Relaxed structures from a DFT study of the aqueous oxidation of the Si-C bond of Si(OH)F2-CH3 (a cluster model of a low-k organosilicate) by peracetic acid; 3 further explicit waters, multistep oxidation

They can include metastable forms and fragments. Learned potentials proposed many of the starting structures.

The reactants' complex (3 C, 2 F, 14 H, 7 O and 1 Si atoms, singlet), relaxed in B3LYP-D4 in a continuum of water:
27
pbc="F F F"
O 0.248 -0.628 -1.974
Si 0.094 0.972 -1.838
F -1.063 1.299 -0.762
F -0.523 1.57 -3.206
C 1.654 1.823 -1.424
O 0.762 -1.322 1.763
O 0.852 0.107 1.733
C -0.312 0.703 2.054
C -0.132 2.187 2.145
O -1.341 0.092 2.269
O 2.078 -1.949 -0.405
O -1.71 -2.265 -1.612
O -2.162 -2.32 1.06
H -0.546 -1.258 -1.866
H 2.414 1.62 -2.195
H 2.034 1.468 -0.454
H 1.495 2.911 -1.365
H 1.525 -1.483 -1.074
H 0.065 2.439 3.2
H -1.061 2.68 1.833
H 0.714 2.53 1.536
H 1.309 -1.557 0.942
H 2.953 -1.534 -0.458
H -1.918 -2.27 -0.639
H -2.527 -1.977 -2.048
H -3.106 -2.317 1.282
H -1.795 -1.524 1.503

The products' complex (3 C, 2 F, 14 H, 7 O and 1 Si atoms, singlet), relaxed in B3LYP-D4 in a continuum of water:
27
pbc="F F F"
O 0.682 -1.794 1.713
Si 0.791 -2.86 0.516
F -0.255 -4.021 0.872
F 2.205 -3.613 0.518
C -0.415 0.885 -1.821
O -1.05 -0.287 -1.298
O 0.191 2.003 1.648
C 1.464 1.69 1.57
C 2.387 2.872 1.59
O 1.872 0.528 1.476
O -3.19 -0.914 -2.812
O 0.568 -2.302 -0.969
O -1.526 0.087 1.365
H -0.439 1.199 1.564
H -1.086 1.754 -1.747
H -0.123 0.733 -2.873
H 0.485 1.072 -1.221
H -1.842 -0.522 -1.85
H 3.431 2.547 1.666
H 2.128 3.537 2.427
H 2.244 3.444 0.659
H -3.961 -1.15 -2.271
H -3.024 -1.7 -3.356
H -0.072 -1.537 -1.128
H 1.104 -0.886 1.623
H -1.1 -0.699 1.75
H -1.467 -0.068 0.389

An intermediate (3 C, 2 F, 14 H, 7 O and 1 Si atoms, singlet), relaxed in B3LYP-D4 in a continuum of water:
27
pbc="F F F"
O 0.336 1.357 0.609
Si 1.907 0.731 -0.282
F 2.621 0.81 1.228
F 3.224 -0.118 -0.922
C 2.323 2.412 -1.017
O 0.847 0.34 -1.722
O 0.119 -0.897 -1.618
C 0.425 -1.543 -0.518
C -0.25 -2.846 -0.315
O 1.239 -1.035 0.27
O -2.878 -0.629 0.798
O -1.969 1.548 -0.669
O -0.797 -0.039 2.544
H 0.009 0.827 1.398
H 3.295 2.75 -0.623
H 2.419 2.359 -2.113
H 1.574 3.181 -0.778
H -0.307 -0.846 2.765
H -0.791 -2.807 0.642
H -0.939 -3.069 -1.138
H 0.522 -3.627 -0.238
H -2.811 -1.498 0.371
H -3.784 -0.589 1.145
H -2.383 0.76 -0.247
H -1.907 1.328 -1.611
H -1.564 -0.345 2.007
H -0.48 1.485 0.036

A reactant or product on its own (1 C, 2 F, 4 H, 2 O and 1 Si atoms, singlet), relaxed in B3LYP-D4 in a continuum of water:
10
pbc="F F F"
C -0.854 0.958 1.19
O 0.109 0.741 0.146
Si 0.436 -0.601 -0.658
O 1.659 -0.283 -1.651
F 0.783 -1.806 0.339
F -0.842 -1.138 -1.458
H -1.873 0.787 0.812
H -0.756 2 1.519
H -0.656 0.286 2.039
H 1.993 -0.944 -2.277
